Computed values

crystal, symmetry, system, theory, density of states N(E) averaged over approximately E_F ± 0.2 eV [states/eV per atom], average electron speed at the Fermi level [10⁵ m/s]
IrPt, "R-3m, No. 166", same cell size and shape as IrRh, DFT (r2SCAN), 1.214, 5.237